DFT results

With r²SCAN+rVV10, we obtain for MoPd3Si5 (P3m1) a mean atomic volume of 16.0 Å3/atom.